First-principles data

t-Hf0.5Zr0.5O2 (112) slab in vacuum (P42/nmc, 8 cation layers), orientation given in the axes of a 3.6 × 3.6 × 5.2 Å cell, Hf planes alternating with Zr planes, 3 HCl per surface, in-plane cell area 37 Å² by LDA on r2SCAN+rVV10 geometries (remark: not checked against measurements; it may have no barrier to the lower form; only metastable) → energy measured from the monoclinic (P21/c) bulk and a reservoir of free HCl at 0 K -97.9 meV per cation